Simulation summary

According to PBE+D3(BJ), rhombohedral Sb2Se2Te in R-3m (+1% equibiaxial strain in (0001)) has a strain energy Es of 1.360 meV per atom and an average of the two in-plane principal stresses (tension taken as positive) of 0.793 GPa.
According to DFT-r2SCAN, tetragonal AlSiGeTaO8 in I-4m2 (+0.5% equibiaxial strain in (001)) has a strain energy Es of 0.608 meV per atom and an average of the two in-plane principal stresses (tension taken as positive) of 2.278 GPa.